DFT results

* amorphous Al₂O₃ film on amorphous InGaZnO₄, model's 50 O atoms bonded to three Al in the amorphous Al2O3 in a stack: PBEsol on HSE06 geometries (remark: atoms' shifts narrowly missed their lab check; one small model of the interface) mean initial-state O 1s binding-energy shift (relative to the mean line inside the amorphous Al2O3) 0.04 eV, lowest initial-state O 1s binding-energy shift (relative to the mean line inside the amorphous Al2O3) -1.01 eV, highest initial-state O 1s binding-energy shift (relative to the mean line inside the amorphous Al2O3) 0.80 eV
* amorphous 3:2:1 indium-gallium-zinc oxide, 14 O atoms (those within 4 Å of the defect) at an O vacancy (charge 0; the missing O was bonded to 1 In and 2 Ga; nearest metals In at 1.7 Å, Ga at 1.8 Å, Ga at 2.6 Å, Ga at 3.1 Å and In at 3.8 Å): r²SCAN (remark: not checked against measurements; a learned potential made the glass) mean initial-state O 1s binding-energy shift (relative to the same atoms without the defect) 0.02 eV
* amorphous In-Ga oxide (In:Ga = 2:1), 13 O atoms (those within 4 Å of the defect) at an O vacancy (charge +2; the missing O was bonded to 4 In; nearest metals In at 2.2 Å, In at 2.3 Å, In at 2.3 Å, In at 2.5 Å and In at 3.6 Å): r²SCAN (remark: not checked against measurements; a learned potential made the glass; without the cell's charged background, about 0.2 eV higher per unit of positive charge) mean initial-state O 1s binding-energy shift (relative to the same atoms without the defect) 0.31 eV
* amorphous Al₂O₃ film on amorphous InGaZn₄O₇, model's 6 O atoms bonded to four Al in the amorphous Al2O3 in a stack: PBEsol on HSE06 geometries (remark: atoms' shifts narrowly missed their lab check; one small model of the interface) mean initial-state O 1s binding-energy shift (relative to the mean line inside the amorphous Al2O3) 0.23 eV, lowest initial-state O 1s binding-energy shift (relative to the mean line inside the amorphous Al2O3) -0.17 eV, highest initial-state O 1s binding-energy shift (relative to the mean line inside the amorphous Al2O3) 0.81 eV
* amorphous In-Ga-Zn oxide (In:Ga:Zn = 1:4:1), 12 O atoms (those within 4 Å of the defect) at an O vacancy (charge 0; the missing O was bonded to 3 Ga; nearest metals Ga at 1.5 Å, Ga at 1.6 Å, Ga at 2.6 Å, Ga at 3.5 Å and Zn at 3.5 Å): r²SCAN (remark: not checked against measurements; a learned potential made the glass) mean initial-state O 1s binding-energy shift (relative to the same atoms without the defect) 0.00 eV
* amorphous InZnO_x (In/Zn = 5/1), 12 O atoms (those within 4 Å of the defect) at an O vacancy (charge 0; the missing O was bonded to 1 In and 2 Zn; nearest metals Zn at 1.6 Å, Zn at 1.6 Å, In at 1.8 Å, In at 3.1 Å and In at 3.6 Å): r²SCAN (remark: not checked against measurements; a learned potential made the glass) mean initial-state O 1s binding-energy shift (relative to the same atoms without the defect) 0.01 eV
* amorphous GaZnO_x (Ga/Zn = 2/1), 14 O atoms (those within 4 Å of the defect) at an O vacancy (charge 0; the missing O was bonded to 2 Ga and 1 Zn; nearest metals Ga at 1.4 Å, Zn at 1.7 Å, Ga at 1.8 Å, Zn at 3.3 Å and Ga at 3.5 Å): r²SCAN (remark: not checked against measurements; a learned potential made the glass) mean initial-state O 1s binding-energy shift (relative to the same atoms without the defect) 0.01 eV
* amorphous 4:1:1 indium-gallium-zinc oxide, 11 O atoms (those within 4 Å of the defect) at interstitial H (charge -1; as H on metal; nearest metals Ga at 1.6 Å, In at 2.0 Å, In at 3.1 Å, In at 3.3 Å and In at 3.4 Å): r²SCAN (remark: not checked against measurements; a learned potential made the glass; usually not the lowest form at this charge; includes a lasting rearrangement of the glass; without the cell's charged background, about 0.2 eV higher per unit of positive charge) mean initial-state O 1s binding-energy shift (relative to the same atoms without the defect) 0.05 eV
* amorphous 1:1:4 indium-gallium-zinc oxide, 11 O atoms (those within 4 Å of the defect) at an O vacancy holding one H (charge +1; as H on metal; the missing O was bonded to 1 In and 3 Zn; nearest metals Zn at 1.8 Å, Zn at 1.8 Å, Zn at 2.0 Å, In at 2.4 Å and Ga at 3.6 Å): r²SCAN (remark: not checked against measurements; a learned potential made the glass; without the cell's charged background, about 0.2 eV higher per unit of positive charge) mean initial-state O 1s binding-energy shift (relative to the same atoms without the defect) 0.14 eV
* amorphous InGaO_x (In/Ga = 1/1), 13 O atoms (those within 4 Å of the defect) at an O vacancy (charge +2; the missing O was bonded to 4 In; nearest metals In at 2.1 Å, In at 2.2 Å, In at 2.2 Å, In at 2.2 Å and Ga at 3.4 Å): r²SCAN (remark: not checked against measurements; a learned potential made the glass; without the cell's charged background, about 0.2 eV higher per unit of positive charge) mean initial-state O 1s binding-energy shift (relative to the same atoms without the defect) 0.22 eV
* amorphous InZnO_x (In/Zn = 1/3), 17 O atoms (those within 4 Å of the defect) at an O vacancy holding two H (charge 0; as two H on metals; the missing O was bonded to 4 Zn; nearest metals Zn at 1.7 Å, Zn at 2.0 Å, Zn at 2.5 Å, Zn at 3.1 Å and Zn at 3.4 Å): r²SCAN (remark: not checked against measurements; a learned potential made the glass; includes a lasting rearrangement of the glass) mean initial-state O 1s binding-energy shift (relative to the same atoms without the defect) -0.01 eV
* amorphous InZnO_x (In/Zn = 1/5), 12 non-hydroxyl O atoms (those within 4 Å of the defect) at interstitial H (charge +1; as a hydroxyl; nearest metals Zn at 2.3 Å, Zn at 2.4 Å, Zn at 2.5 Å, Zn at 2.6 Å and Zn at 3.1 Å): r²SCAN (remark: not checked against measurements; a learned potential made the glass; without the cell's charged background, about 0.2 eV higher per unit of positive charge) mean initial-state O 1s binding-energy shift (relative to the same atoms without the defect) 0.08 eV
* amorphous 1:1:2 indium-gallium-zinc oxide, 14 O atoms (those within 4 Å of the defect) at an O vacancy holding one H (charge -1; as H on metal; the missing O was bonded to 2 Ga and 1 Zn; nearest metals Ga at 1.5 Å, Ga at 1.7 Å, Zn at 2.1 Å, Zn at 3.2 Å and Zn at 3.4 Å): r²SCAN (remark: not checked against measurements; a learned potential made the glass; metals trap two of the electrons, and in HSE06 such forms are almost never as stable as charge +1; without the cell's charged background, about 0.2 eV higher per unit of positive charge) mean initial-state O 1s binding-energy shift (relative to the same atoms without the defect) -0.18 eV
* amorphous 2:3:1 indium-gallium-zinc oxide, 13 O atoms (those within 4 Å of the defect) at an O vacancy holding one H (charge +1; as H on metal; the missing O was bonded to 1 In and 2 Ga; nearest metals Ga at 1.8 Å, In at 1.9 Å, Ga at 2.8 Å, Ga at 3.3 Å and Ga at 3.4 Å): r²SCAN (remark: not checked against measurements; a learned potential made the glass; without the cell's charged background, about 0.2 eV higher per unit of positive charge) mean initial-state O 1s binding-energy shift (relative to the same atoms without the defect) 0.07 eV
* amorphous Ga-Zn oxide (Ga:Zn = 1:1), 12 O atoms (those within 4 Å of the defect) at an O vacancy (charge +2; the missing O was bonded to 2 Ga and 1 Zn; nearest metals Zn at 1.8 Å, Ga at 2.0 Å, Ga at 2.4 Å, Ga at 3.0 Å and Zn at 3.2 Å): r²SCAN (remark: not checked against measurements; a learned potential made the glass; without the cell's charged background, about 0.2 eV higher per unit of positive charge) mean initial-state O 1s binding-energy shift (relative to the same atoms without the defect) 0.27 eV
* amorphous 2:1:3 indium-gallium-zinc oxide, 18 non-hydroxyl O atoms (those within 4 Å of the defect) at an O vacancy holding two H (charge +2; as one H on metal and a hydroxyl; the missing O was bonded to 1 Ga and 3 Zn; nearest metals Zn at 1.9 Å, Zn at 2.0 Å, Zn at 2.3 Å, Ga at 3.1 Å and Zn at 3.4 Å): r²SCAN (remark: not checked against measurements; a learned potential made the glass; without the cell's charged background, about 0.2 eV higher per unit of positive charge) mean initial-state O 1s binding-energy shift (relative to the same atoms without the defect) 0.17 eV
* amorphous InZnO_x (In/Zn = 2/1), 15 O atoms (those within 4 Å of the defect) at an O vacancy holding one H (charge -1; as H on metal; the missing O was bonded to 3 In; nearest metals In at 1.9 Å, In at 2.0 Å, In at 2.7 Å, Zn at 3.0 Å and Zn at 3.1 Å): r²SCAN (remark: not checked against measurements; a learned potential made the glass; it may ionize in a larger cell; metals trap two of the electrons, and in HSE06 such forms are almost never as stable as charge +1; without the cell's charged background, about 0.2 eV higher per unit of positive charge) mean initial-state O 1s binding-energy shift (relative to the same atoms without the defect) 0.01 eV
* amorphous Ga2O3, 12 O atoms (those within 4 Å of the defect) at an O vacancy (charge 0; the missing O was bonded to 3 Ga; nearest metals Ga at 1.5 Å, Ga at 1.6 Å, Ga at 2.1 Å, Ga at 3.2 Å and Ga at 3.4 Å): r²SCAN (remark: not checked against measurements; a learned potential made the glass) mean initial-state O 1s binding-energy shift (relative to the same atoms without the defect) 0.09 eV
* amorphous 1:3:6 indium-gallium-zinc oxide, 11 O atoms (those within 4 Å of the defect) at an O vacancy (charge 0; the missing O was bonded to 1 Ga and 3 Zn; nearest metals Zn at 1.5 Å, Ga at 1.6 Å, Zn at 2.0 Å, Zn at 2.7 Å and Zn at 3.5 Å): r²SCAN (remark: not checked against measurements; a learned potential made the glass) mean initial-state O 1s binding-energy shift (relative to the same atoms without the defect) -0.06 eV
* amorphous In-Zn oxide (In:Zn = 1:2), 11 non-hydroxyl O atoms (those within 4 Å of the defect) at interstitial H (charge +1; as a hydroxyl; nearest metals Zn at 2.4 Å, Zn at 2.5 Å, Zn at 2.6 Å, Zn at 2.7 Å and In at 2.7 Å): r²SCAN (remark: not checked against measurements; a learned potential made the glass; without the cell's charged background, about 0.2 eV higher per unit of positive charge) mean initial-state O 1s binding-energy shift (relative to the same atoms without the defect) 0.07 eV
* amorphous InGaZnO4 (cooled at 3 K/ps), 17 O atoms (those within 4 Å of the defect) at an O vacancy holding two H (charge 0; as two H on metals; the missing O was bonded to 2 In and 2 Zn; nearest metals In at 2.0 Å, Zn at 2.0 Å, Zn at 2.2 Å, In at 2.7 Å and Ga at 3.3 Å): r²SCAN (remark: not checked against measurements; a learned potential made the glass) mean initial-state O 1s binding-energy shift (relative to the same atoms without the defect) 0.05 eV
* amorphous In-Ga-Zn oxide (In:Ga:Zn = 3:1:1), 12 O atoms (those within 4 Å of the defect) at an O vacancy holding one H (charge +1; as H on metal; the missing O was bonded to 2 In and 2 Zn; nearest metals Zn at 1.9 Å, Zn at 1.9 Å, In at 2.1 Å, In at 2.5 Å and Zn at 3.7 Å): r²SCAN (remark: not checked against measurements; a learned potential made the glass; without the cell's charged background, about 0.2 eV higher per unit of positive charge) mean initial-state O 1s binding-energy shift (relative to the same atoms without the defect) 0.08 eV
* amorphous Ga-Zn oxide (Ga:Zn = 5:1), 11 non-hydroxyl O atoms (those within 4 Å of the defect) at interstitial H (charge -1; as a hydroxyl; nearest metals Ga at 2.5 Å, Zn at 2.6 Å, Ga at 2.7 Å, Zn at 2.8 Å and Ga at 3.0 Å): r²SCAN (remark: not checked against measurements; a learned potential made the glass; metals trap two of the electrons; without the cell's charged background, about 0.2 eV higher per unit of positive charge) mean initial-state O 1s binding-energy shift (relative to the same atoms without the defect) 0.03 eV
* amorphous 10:1:1 indium-gallium-zinc oxide, 10 O atoms (those within 4 Å of the defect) at an O vacancy (charge +2; the missing O was bonded to 2 In and 2 Zn; nearest metals Zn at 2.2 Å, In at 2.3 Å, In at 2.5 Å, Zn at 2.5 Å and In at 3.4 Å): r²SCAN (remark: not checked against measurements; a learned potential made the glass; without the cell's charged background, about 0.2 eV higher per unit of positive charge) mean initial-state O 1s binding-energy shift (relative to the same atoms without the defect) 0.05 eV